Computed values

According to PET-OMat-S (machine-learned potential), Co3PdZr2Si4 in C222 has a shear modulus (Hill average) of 82.03 GPa, a Young's modulus (Hill average) of 211.8 GPa, a highest zone-centre vibration of the computed cell of 482.7 cm⁻¹, an energy of mixing from Co2ZrSi2 and Pd2ZrSi2 in the I4/mmm structure of 29.22 meV/atom, a Poisson's ratio (Hill average) of 0.291 and a longitudinal speed of sound in a polycrystal of 6.407 km/s. According to Stillinger-Weber (force field), HgZn4SeS3Te in Pm has a shear modulus (Hill average) of 25.83 GPa, a Young's modulus (Hill average) of 70.45 GPa, a highest zone-centre vibration of the computed cell of 440.1 cm⁻¹, an energy of mixing from HgZn4Se4Te and HgZn4S4Te in the R3m structure of 8.339 meV/atom, a Poisson's ratio (Hill average) of 0.364 and a longitudinal speed of sound in a polycrystal of 4.680 km/s. At the MACE-MPA-0 (machine-learned potential) level, Cu2GeSe3 in Cmc21 shows a shear modulus (Hill average) of 20.16 GPa, a Young's modulus (Hill average) of 53.86 GPa, a highest zone-centre vibration of the computed cell of 239.4 cm⁻¹, a Poisson's ratio (Hill average) of 0.336, a longitudinal speed of sound in a polycrystal of 3.874 km/s and a transverse speed of sound in a polycrystal of 1.927 km/s. In experiments on Cu2GeSe3 (Imm2), the transverse speed of sound is 2.41 km/s (298 K, ultrasonic). In experiments on Cu2GeSe3 (high-temperature cubic, F-43m), the longitudinal speed of sound is 4.02 km/s (polycrystal, ultrasonic). At the PBEsol level, InGa3N2As2 in R3m shows a shear modulus (Hill average) of 39.89 GPa, a Young's modulus (Hill average) of 103.9 GPa, an elastic constant C11 of 138.0 GPa, an elastic constant C12 of 54.78 GPa, an elastic constant C13 of 51.64 GPa and an elastic constant C33 of 208.7 GPa. According to rigid-ion Morse (force field), Sr6TiO8 in Fm-3m has a shear modulus (Hill average) of 43.81 GPa, a Young's modulus (Hill average) of 109.9 GPa, an elastic constant C11 of 147.6 GPa, an elastic constant C12 of 37.89 GPa, an elastic constant C44 of 37.66 GPa and a Poisson's ratio (Hill average) of 0.254. According to SevenNet-0 (machine-learned potential), Sc2AsS in R-3m has a shear modulus (Hill average) of 31.83 GPa, a Young's modulus (Hill average) of 83.89 GPa, an elastic constant C11 of 112.2 GPa, an elastic constant C12 of 50.85 GPa, an elastic constant C13 of 61.63 GPa and an elastic constant C33 of 121.1 GPa. At the PET-OMAD-S (machine-learned potential) level, Mg2LaAu4Zn in R-3m shows a shear modulus (Hill average) of 19.16 GPa, a Young's modulus (Hill average) of 53.27 GPa, an elastic constant C11 of 125.5 GPa, an elastic constant C12 of 62.11 GPa, an elastic constant C13 of 64.16 GPa and an elastic constant C33 of 99.56 GPa. At the MACE-MPA-0 (machine-learned potential) level, K2IrBr6 in Fm-3m shows a shear modulus (Hill average) of 3.71 GPa, a Young's modulus (Hill average) of 9.99 GPa, an elastic constant C11 of 13.18 GPa, an elastic constant C12 of 9.76 GPa, an elastic constant C44 of 6.19 GPa and a Poisson's ratio (Hill average) of 0.347.